Simulation summary

Task: estimate the r2SCAN result for the Ba1 O3 Zr1(112) surface in I4/mcm, no. 140.
Answer: surface energy per unit area 1.32 J m⁻²

Task: estimate the r2SCAN result for the B4 Ti1 W3(112) surface in Pmm2, no. 25.
Answer: surface energy per unit area 3.12 J m⁻²

Q: What does r2SCAN give for the Ca1 Ga1 Ge1(11-28) surface in P6_3/mmc, no. 194?
A: The surface energy per unit area is 0.78 J m⁻².

Task: estimate the r2SCAN+rVV10 result for the (210) surface of HfMnAs in Pnma.
Answer: surface energy per unit area 1.67 J m⁻²

Q: What does r2SCAN+rVV10 give for the (012) surface of SbTeSe3 in P21/m (remark: perhaps lowered by a distortion)?
A: The surface energy per unit area is 0.19 J m⁻².

Q: What does r2SCAN give for the Sb1 Sc1 Zr2(101) surface in P4_2/mmc, no. 131?
A: The surface energy per unit area is 1.23 J m⁻².

Q: What does r2SCAN give for the Ga3 Ni1 Zr2(001) surface in Cm, no. 8 (NSP calculation)?
A: The surface energy per unit area is 1.73 J m⁻².

Task: estimate the r2SCAN result for the Si10 Ta1 V2 W2(107) surface in I4/mmm, no. 139.
Answer: surface energy per unit area 2.29 J m⁻²

Q: What does r2SCAN give for the Bi1 F4 Nb8 O28 Ta3(010) surface in Cmmm, no. 65?
A: The surface energy per unit area is 0.65 J m⁻².

Q: What does r2SCAN+rVV10 give for the Cr1 Ni1 Te4(100) surface in C2/m, no. 12?
A: The surface energy per unit area is 0.24 J m⁻².

Q: What does r2SCAN give for the (100) surface of BaY2F8 in C2/m?
A: The surface energy per unit area is 0.56 J m⁻².

Q: What does LDA give for the L12 NdPt3(210) surface?
A: The surface energy per unit area is 1.83 J m⁻².

Q: What does r2SCAN give for the (010) surface of SrLa17Sc6O36 in P1?
A: The surface energy per unit area is 1.05 J m⁻².

Task: estimate the r2SCAN result for the Li5 Mg1 Pb3(0001) surface in P3m1, no. 156.
Answer: surface energy per unit area 0.38 J m⁻²

Task: estimate the r2SCAN result for the Mn1 Ni5(001) surface in Cmmm, no. 65.
Answer: surface energy per unit area 2.50 J m⁻²

Task: estimate the r2SCAN result for the Ga2 O7 Si2(100) surface in C2/c, no. 15.
Answer: surface energy per unit area 0.87 J m⁻²

Q: What does r2SCAN give for the Ca1 Rh3 Ti2(001) surface in P4/mmm, no. 123 (different surface termination)?
A: The surface energy per unit area is 1.58 J m⁻².

Task: estimate the r2SCAN result for the Nb36 Os1 Si23(011) surface in Pmm2, no. 25.
Answer: surface energy per unit area 2.19 J m⁻²

Task: estimate the r2SCAN result for the Mg2 N2 Sr1(0001) surface in P-3m1, no. 164.
Answer: surface energy per unit area 1.06 J m⁻²

Task: estimate the r2SCAN result for the τ-Zr2Co21B6(111) surface.
Answer: surface energy per unit area 2.42 J m⁻²

Task: estimate the r2SCAN+rVV10 result for the (102) surface of TlBa8Ag7Te8F8 in I-4m2 (remark: perhaps lowered by a distortion).
Answer: surface energy per unit area 0.52 J m⁻²

Task: estimate the r2SCAN+rVV10 result for the Ag1 Te2 Y1(001) surface in P-42_1m, no. 113.
Answer: surface energy per unit area 0.51 J m⁻²

Task: estimate the r2SCAN+rVV10 result for the (40-1) surface of Sb4Te3Se3 in Cm.
Answer: surface energy per unit area 0.31 J m⁻²

Q: What does r2SCAN give for the (10-1) surface of Ti5TaC3 in C2/m?
A: The surface energy per unit area is 2.83 J m⁻².

Task: estimate the r2SCAN result for the (001) surface of La8Ir24Ga15As in Cmm2.
Answer: surface energy per unit area 1.81 J m⁻²

Task: estimate the r2SCAN+rVV10 result for the Ga7 La3 Pt4(20-1) surface in C2/m, no. 12.
Answer: surface energy per unit area 1.32 J m⁻²

Q: What does r2SCAN+rVV10 give for the (001) surface of K2Ti4O9 in C2/m?
A: The surface energy per unit area is 0.71 J m⁻².

Q: What does r2SCAN+rVV10 give for the Ge1 Hf1 Se3(102) surface in Pnma, no. 62?
A: The surface energy per unit area is 0.22 J m⁻².

Task: estimate the r2SCAN result for the Be1 Nb1 Ru2(210) surface in Fm-3m, no. 225.
Answer: surface energy per unit area 2.70 J m⁻²

Q: What does r2SCAN+rVV10 give for the F5 Li1 Si1(01-1) surface in P-1, no. 2?
A: The surface energy per unit area is 0.32 J m⁻².

Task: estimate the r2SCAN result for the Cu4 Li1 Zr1(110) surface in F-43m, no. 216.
Answer: surface energy per unit area 1.71 J m⁻²

Q: What does r2SCAN give for the (11-1) surface of BaTeO3 in P21/m?
A: The surface energy per unit area is 0.30 J m⁻².